{"compound": "NbCoPtAl", "space_group": "F-43m, no. 216", "method": "BLYP", "energy of formation [eV per atom]": -0.5}
{"compound": "LuAl2", "space_group": "P6/mmm, no. 191", "method": "PBEsol", "energy of formation [eV per atom]": -0.5}
{"compound": "CdSnSb2", "space_group": "Amm2", "method": "r²SCAN", "energy of formation [eV per atom]": 0.0}
{"compound": "BaSrLaRuO6", "space_group": "F-43m, no. 216", "method": "HSE06", "remark": "not the ground state", "energy of formation [eV per atom]": -2.4}
{"compound": "ZrCoNiZn", "space_group": "F222, no. 22", "method": "PET-OMat-S (machine-learned potential)", "remark": "doubtful: it relaxed to a cell whose proportions differ from the given one's by over 8%", "energy of formation [eV per atom]": -0.3}
{"compound": "Mo3VSe4Te4", "space_group": "Pm", "method": "rev-vdW-DF2", "energy of formation [eV per atom]": -0.5}
{"compound": "SrCa4MgS6", "space_group": "C2/m, no. 12", "method": "PBEsol+D3", "remark": "doubtful: it includes the strain energy of another functional's geometry", "energy of formation [eV per atom]": -2.3}
{"compound": "BaBi4O6Br2", "space_group": "I4/mmm, no. 139", "method": "SevenNet-0 (machine-learned potential)", "remark": "doubtful: it includes the strain energy of another functional's geometry", "energy of formation [eV per atom]": -1.4}
{"compound": "MoCo3Si4", "space_group": "R3, no. 146", "method": "r²SCAN", "energy of formation [eV per atom]": -0.3}
{"compound": "LiMgSeH", "space_group": "R-3m, no. 166", "method": "PET-OMat-S (machine-learned potential)", "energy of formation [eV per atom]": -0.7}
{"compound": "Ir2NiSn", "space_group": "P4/mmm, no. 123", "method": "PBEsol", "energy of formation [eV per atom]": 0.0}
{"compound": "KH2PO3Te", "space_group": "Cm", "method": "MACE-MPA-0 (machine-learned potential)", "energy of formation [eV per atom]": -1.5}
{"compound": "W2VSe6", "space_group": "C2/m, no. 12", "method": "optB88-vdW", "remark": "doubtful: it includes the strain energy of another functional's geometry", "energy of formation [eV per atom]": -0.5}
{"compound": "Hf3ZrIn2C2", "space_group": "P-6m2, no. 187", "method": "r²SCAN", "energy of formation [eV per atom]": -0.9}
{"compound": "Hf2NbSe2Te4", "space_group": "P3m1, no. 156", "method": "LDA", "remark": "doubtful: it includes the strain energy of another functional's geometry", "energy of formation [eV per atom]": -0.8}
{"compound": "Mg2CuAlS4", "space_group": "I-42m, no. 121", "method": "MACE-MPA-0 (machine-learned potential)", "energy of formation [eV per atom]": -1.1}
{"compound": "Ba2SrIn2As4", "space_group": "C2/m, no. 12", "method": "r²SCAN", "energy of formation [eV per atom]": -1.1}
{"compound": "Eu2Re3B6", "space_group": "C2/c", "method": "PBE+U", "energy of formation [eV per atom]": -0.3}
{"compound": "PdSi2", "space_group": "C2/m", "method": "LDA", "remark": "doubtful: it includes the strain energy of another functional's geometry", "energy of formation [eV per atom]": -0.3}
{"compound": "TaVIr6", "space_group": "P-6m2, no. 187", "method": "OFR2", "remark": "doubtful: it includes the strain energy of another functional's geometry", "energy of formation [eV per atom]": -0.6}
{"compound": "AgIn", "space_group": "Pm-3m", "method": "LDA", "energy of formation [eV per atom]": 0.0}
{"compound": "TaNb2S3Se3", "space_group": "Cm", "method": "PET-OMat-S (machine-learned potential)", "remark": "doubtful: it includes the strain energy of another functional's geometry", "energy of formation [eV per atom]": -0.9}
{"compound": "Fe2Co2Pt5Au3", "space_group": "Cm, no. 8", "method": "HSE06", "remark": "doubtful: it includes the strain energy of another functional's geometry", "energy of formation [eV per atom]": -0.3}
{"compound": "V6RuPd", "space_group": "Pm-3, no. 200", "method": "r²SCAN", "energy of formation [eV per atom]": -0.2}
{"compound": "IrRh3Al12", "space_group": "Imm2, no. 44", "method": "PBEsol", "energy of formation [eV per atom]": -0.6}
{"compound": "TiMo4Ge3", "space_group": "I4/mmm, no. 139", "method": "BEEF-vdW", "energy of formation [eV per atom]": 0.0}
{"compound": "Au2Cu3", "space_group": "R-3m", "method": "RPA@r2SCAN", "energy of formation [eV per atom]": 0.0}
{"compound": "Y6Cu2ZnAg3", "space_group": "I4mm", "method": "PBEsol", "energy of formation [eV per atom]": -0.3}
{"compound": "In2Al6N4Sb3As", "space_group": "Cm, no. 8", "method": "HSE06", "remark": "doubtful: it includes the strain energy of another functional's geometry", "energy of formation [eV per atom]": -0.4}
{"compound": "LuAuOS", "space_group": "Cmme, no. 67", "method": "r²SCAN", "energy of formation [eV per atom]": -2.1}
{"compound": "Ca2SrCuO4", "space_group": "Cmmm, no. 65", "method": "TM", "remark": "doubtful: it includes the strain energy of another functional's geometry", "energy of formation [eV per atom]": -2.1}
{"compound": "C6H14CuN4O12", "space_group": "P-1", "method": "HSE06+D3(BJ)", "remark": "doubtful: it includes the strain energy of another functional's geometry", "energy of formation [eV per atom]": -0.9}